Simulation summary

compound	symmetry	case	functional	remark	result
Ti3SeTe5	P3m1	-	rev-vdW-DF2	-	density of states within about 0.2 eV of the Fermi level 0.490 states/eV per atom
ordered In1.5Al0.5NAs	#6	-	GGA-PBEsol	-	formation energy -0.08 eV per atom
Au2InSb2	#194	-	rSCAN	doubtful	density of states within about 0.2 eV of the Fermi level 0.350 states/eV per atom
C3Mn5	#140	-	MACE-MPA-0 (machine-learned potential)	doubtful: it relaxed to a cell whose proportions differ from the given one's by over 8%; without LO-TO splitting	highest zone-center phonon 523 cm⁻¹
Ir4MgSc	#216	-	LDA	-	density of states within about 0.2 eV of the Fermi level 0.869 states/eV per atom; shear modulus (Hill average) 94.86 GPa; Young's modulus (Hill average) 252.5 GPa; elastic constant C11 334.7 GPa; elastic constant C12 205.9 GPa; elastic constant C44 123.0 GPa
Ag8In5Ni	#38	-	PBEsol+DMFT	-	computed band gap 0.00 eV
Al3Ga3P4Sb2	#156	at the lattice parameters of Ga3Al3P4As2	PET-OMAD-S (machine-learned potential)	-	shear modulus (Hill average) 31.39 GPa; Young's modulus (Hill average) 84.71 GPa; elastic constant C11 135.6 GPa; elastic constant C12 74.87 GPa; elastic constant C13 64.53 GPa; elastic constant C33 166.7 GPa
Hf5Rh	C2/m	on the lattice of Ta5Rh	GGA-PBEsol	-	density of states within about 0.2 eV of the Fermi level 1.142 states/eV per atom
Ge4PdRu7	#164	-	HSE06	doubtful: it includes the strain energy of another functional's geometry	formation energy -0.21 eV per atom
Al2As3In	#36	[001] axis strained by +1.5%, remaining dimensions unchanged	r²SCAN	-	computed band gap 1.57 eV
ordered LiMg0.5Zn0.5N	#160	-	PET-OMat-S (machine-learned potential)	-	bulk modulus 106 GPa
C5Ge3Pb4	#156	-	OFR2	-	computed band gap 0.00 eV